DFT results

PBEsol on rescaled r²SCAN geometries run on molybdenum in Im-3m, Br_{i} diffusion (remark: not checked against measurements; the small cell strains the interstitial, raising its energy; the small cell strains the saddle, raising its energy) finished: 3D migration energy barrier E_m without zero-point correction = 0.05 eV, migration energy E_m for three-dimensional diffusion including r2SCAN ZPE = 0.04 eV
DFT-r2SCAN run on amorphous InGaZnO4 of low density (5.53 g/cm³), O atom (neighbours Ga at 1.84 Å (which has 4 O), Zn at 1.85 Å (4 O), Zn at 1.96 Å (4 O); H at 2.24 Å; 2.24 Å from the defect) at interstitial H (charge 0; as H on metal; nearest metals Zn at 1.7 Å, Zn at 1.7 Å, Ga at 3.0 Å, Zn at 3.3 Å and In at 3.4 Å) (remark: a learned potential made the glass; the structure isn't a minimum in HSE06; this form is never the stable one in HSE06) finished: N_s↑ − N_s↓ in the atom's PAW sphere = 0.007 electrons, l = 1 projected spin population in the atom's PAW augmentation sphere = 0.120 electrons
rev-vdW-DF2//r²SCAN+rVV10 run on α-cristobalite SiO2(101) at a hydroxyl coverage of 4.9 nm⁻² (one OH per silanol Si), reaction O-TaCl4* + H → O-TaCl3* + HCl (ligand's removal by a hydrogen atom; following O-H* + TaCl5 → O-TaCl4* + HCl; the grafted Ta is bonded to one O and one OH of the surface), 1.63 nm² surface cell (remark: not checked against measurements) finished: E_a (from the adsorbed state) = 0.02 eV, relative energy of the TS (separated reactants = 0) = -0.05 eV, reverse barrier height measured from the adsorbed product state = 0.74 eV, overall kinetic barrier (largest E_later − E_earlier over all pairs of states, counting desorption) = 0.06 eV
scalar-relativistic MP2 run on pair of neutral H and Bi atoms in vacuum, state: lowest found, energy reference: free atoms (remark: not checked against measurements) finished: interaction energy at a separation of 0.07 Å = 8885.3 eV, interaction energy at a separation of 0.1 Å = 5054.0 eV, interaction energy at a separation of 0.125 Å = 3443.8 eV, interaction energy at a separation of 0.15 Å = 2451.6 eV, interaction energy at a separation of 0.2 Å = 1368.9 eV, interaction energy at a separation of 0.25 Å = 850.8 eV
DD-r²SCAN run on monoclinic hafnia, phosphorus substituting for oxygen, O site, CN = 4 (Hf), d_avg = 2.20 Å, M = 1 μB (q = +4), 0 μB (q = +3) (remark: it has rearranged away from the named sites; one charge is never the lowest (negative U)) finished: (4+/3+) thermodynamic transition level above the valence band edge = 2.19 eV, (4+/3+) thermodynamic transition level below the conduction band edge = 4.39 eV
ωB97M-V//ωB97X-D3(BJ) run on gaseous LiH, name: lithium hydride (remark: not checked against measurements) finished: vertical ionization energy = 8.22 eV, adiabatic ionisation potential (AIP) for forming the cation as weakly bound fragments = 7.78 eV, vertical EA = 0.10 eV
r²SCAN+rVV10 run on Ca-Zr co-doped wurtzite AlN with 8.33% Ca and 8.33% Zr on the cation sites, (0001) film, equibiaxial strain +1%, one SQS realization, cell contents Al40Ca4Zr4N48 (remark: this method missed its lab check) finished: electromechanical coupling coefficient k_t² = 12.5 %
RPBE//r²SCAN+rVV10 run on Si0.5Ge0.5(100)-(2×1), with one H on each dimer atom, etch step (*Ge)2(*GeH)SiF + HF(g) → (*Ge)2SiF2 + *GeH2 (HF breaking the Si-Ge dimer bond), at a site where one Si atom starts bonded to F at 1.61, Ge at 2.38, Ge at 2.39, Ge at 2.45 Å, 1.22 nm² cell (remark: not checked against measurements; one random arrangement of the alloy) finished: initial-state adsorption energy E_ads (negative values indicate binding) = -0.06 eV, reaction energy ΔE_r from the isolated reactants to the product = -0.87 eV